Simulation summary

With DFT-r2SCAN, we obtain for NaCu4SeS3 (P3m1) (remark: doubtful: the cell and its end members may not have kept one structure) an energy relative to the composition-weighted average of NaCu4S4 and NaCu4Se4 in their P-3m1 forms of -3.997 meV atom⁻¹.
Calculations on Cu4 Na1 S2 Se2 (#156) with SCAN (remark: doubtful: it includes the strain energy of another functional's geometry) yield an energy relative to the composition-weighted average of NaCu4S4 and NaCu4Se4 in their P-3m1 forms of 10.22 meV atom⁻¹.
Calculations on Cu4 Na1 S1 Se3 (#156) with DFT-PBEsol (remark: doubtful: the cell and its end members may not have kept one structure) yield an energy relative to the composition-weighted average of NaCu4S4 and NaCu4Se4 in their P-3m1 forms of 25.16 meV atom⁻¹.